DFT results

We ran PBEsol on HfZrMoTiO8 [P222, No. 16] (+1.6% uniaxial strain along [010]) and found that its largest local spin magnetic moment μ_spin is 1.099 μ_B, its strain energy Es is 2.373 meV atom⁻¹ and its uniaxial stress (tension positive) is 4.422 GPa.
When InAlCl6 [C2, No. 5] is calculated with rev-vdW-DF2, the hole effective mass (harmonic mean over directions) is 2.068 m_e, the G_VRH is 10.35 GPa, the Young's modulus (Voigt–Reuss–Hill average) is 26.38 GPa, the median of the energy distribution of optical transitions is 8.897 eV and the Poisson's ratio νH in the Hill approximation is 0.274.
When Ac2SiI2 [P-3m1, No. 164] is calculated with rev-vdW-DF2 (remark: doubtful: the gap is so narrow that the bands may be inverted), the hole effective mass (harmonic mean over directions) is 0.408 m_e.
When TaFe4Hg [F-43m, No. 216] is calculated with PBEsol+DMFT, the calculated E_gap is 0.00 eV.
We ran PET-OMAD-S (machine-learned potential) on AgAlZrSe4 [I-4, No. 82] and found that its frequency of the lowest Γ-point optical mode (negative values denote imaginary frequencies) is 29.49 cm^-1.
When CsLiZnTe2 [I-4m2] is calculated with PET-OMAD-S (machine-learned potential), the enthalpy of formation is -0.87 eV per atom.
We ran HSE12s on Ba6SiGeO2 [I-42m, No. 121] (+1.5% uniaxial strain along [110]) and found that its calculated Eg^dir is 0.244 eV.
We ran HSE06 on IrCoCu2Al6 [P-3m1, No. 164] (P-3m1 order with 33% unlike pairs) (remark: doubtful: it includes the strain energy of another functional's geometry) and found that its enthalpy of formation is -0.50 eV per atom.
We ran PBEsol+U on BaPbMnO4 [I4mm, No. 107] and found that its largest local spin magnetic moment μ_spin is 3.011 μ_B.
When Li2PtH6 [Fm-3m, No. 225] (-2% uniaxial strain along [110]) is calculated with LDA, the strain energy Es is 0.825 meV atom⁻¹ and the uniaxial stress (tension positive) is -1.548 GPa.
We ran MACE-MPA-0 (machine-learned potential) on AgLaSe2 [R-3m, No. 166] and found that its enthalpy of formation is -1.27 eV per atom.
When CO2 [Pa-3, No. 205] (at 6 GPa) is calculated with rVV10 (remark: doubtful), the hole effective mass (harmonic mean over directions) is 2.982 m_e.
We ran RS-DDH on RbBaP [F-43m, No. 216] and found that its onset of the high-absorption region (α ≥ 10/μm) is 2.732 eV, its R at 589 nm is 21.98 %, its n at 589 nm is 2.765, its extinction coefficient at 589 nm is 0.023, its n at 193 nm is 0.919 and its extinction coefficient at 193 nm is 1.262.
We ran PBEsol on ZrAlMoN3 [I4mm, No. 107] and found that its DOS within ~0.2 eV of EF is 0.416 states/eV per atom.
We ran AM05 on V3S [I-42m] (remark: doubtful: it includes the strain energy of another functional's geometry) and found that its enthalpy of formation is -0.69 eV per atom.
We ran PBEsol on Mg5FeNi2O8 [P4/mmm, No. 123] (remark: not the ground state) and found that its enthalpy of formation is -1.96 eV per atom.
We ran PBEsol on Pd4Tl3 [R-3, No. 148] and found that its elastic modulus C33 is 197.5 GPa, its elastic modulus C44 is 15.07 GPa, its Poisson's ratio νH in the Hill approximation is 0.397, its longitudinal wave speed cL in a polycrystal is 3.241 km/s, its transverse sound velocity vt of the polycrystalline aggregate is 1.339 km/s and its θD from elastic constants is 171.6 K.
We ran r²SCAN+D3(BJ) on Hf4TiS5Se5 [P3m1] (remark: doubtful: the gap is so narrow that the bands may be inverted) and found that its effective mass of electrons is 1.18 m_e.
We ran PET-OMat-S (machine-learned potential) on MnTiVS4 [Cm, No. 8] and found that its G_VRH is 55.78 GPa, its Young's modulus (Voigt–Reuss–Hill average) is 113.5 GPa, its Poisson's ratio νH in the Hill approximation is 0.017, its longitudinal wave speed cL in a polycrystal is 5.172 km/s, its transverse sound velocity vt of the polycrystalline aggregate is 3.625 km/s and its θD from elastic constants is 467.4 K.
We ran r2SCAN on Ba2ScBiTi2O9 [Cmmm] (remark: doubtful) and found that its effective mass of electrons is 0.66 m_e.
We ran r2SCAN on NaLaZr2O6 [P4/mmm, No. 123] and found that its enthalpy of formation is -3.48 eV per atom.
When Pt2AgCu3 [P4/mmm, No. 123] is calculated with AM05, the calculated E_gap is 0.00 eV.
When Cr3AgO8 [C2/m, No. 12] is calculated with LDA, the calculated E_gap is 0.00 eV.
When Y2FeCoGe4 [C2, No. 5] (+1.5% biaxial strain in the (001) plane) is calculated with PBEsol, the DOS within ~0.4 eV of EF is 0.730 states/eV per atom, the strain energy Es is 3.600 meV atom⁻¹ and the mean in-plane stress σ∥ (positive = tensile) is 2.247 GPa.